Computed values

CaIn3Bi2 [C2/c]
functional: PBEsol
remark: without LO-TO splitting
highest phonon wavenumber at q = 0 (without LO–TO splitting): 173 cm-1

Mg2C3 [Pnnm], O substituting for C (5-fold site), 8.33% O
functional: LDA
calculated maximum bandgap in the neighbourhood of the Fermi energy: 1.498 eV
calculated energy gap between occupied and unoccupied states: 1.498 eV

Ta₄NbW₃Ir₂ [Amm2]
functional: HSE06
calculated energy gap: 0.00 eV

Sr₃InCrO₆ [R-3c], Tl dopant on an In site, 1 out of 4
functional: DD-RSH-CAM
remark: not the ground state
calculated maximum bandgap in the neighbourhood of the Fermi energy: 4.694 eV
calculated energy gap between occupied and unoccupied states: 4.694 eV
total spin magnetic moment of the cell: 12 μ_B
largest single-site spin moment (m_max): 2.676 μ_B